Calculated properties

When Gd4Pd3Bi8 (space group P-4m2) is calculated with PBE+U, the volume per atom is 27 Å^3/atom.
When Ta₂NbW₂C₅ (space group R-3m) (under 2.5 GPa pressure) is calculated with CHGNet 0.3.0 (machine-learned potential), the volume per atom is 11 Å^3/atom.
We ran PBE+D3(BJ) on Au2BrI (space group Amm2) (+2% biaxial strain in the (010) plane) and found that its volume per atom is 29 Å^3/atom.
We ran MEAM (force field) on Co5Pd (space group Amm2) (-1.5% biaxial strain in the (001) plane) and found that its volume per atom is 12 Å^3/atom.
We ran r²SCAN on MgCdSn₂O₆ (space group R3) (+1.5% strain applied along the [0001] axis) and found that its volume per atom is 12 Å^3/atom.
We ran r²SCAN on CdZnO2 (space group P3m1) and found that its volume per atom is 14 Å^3/atom.
When CdGeSi2O7 (space group C2) is calculated with SevenNet-0 (machine-learned potential), the volume per atom is 11 Å^3/atom.
When SrB₆ (space group Pm-3m) is calculated with GGA-PBEsol, the volume per atom is 10 Å^3/atom.